compound & symmetry & theory & volume [Å³ per atom] \\
\hline
rhombohedral ordered ZrSi1.5Ge2.5 & #160 & PET-MAD-S 1.6 (machine-learned potential) & 24.0 \\